Computed values

With r²SCAN+rVV10, we obtain for Ra6Pt2TlBi in Pmn2_1, #31 a magnetic moment of 0.00 μB/atom.

With r²SCAN+U, we obtain for Bi2FeCrO6 in Pc, #7 a magnetic moment of 0.00 μB/atom.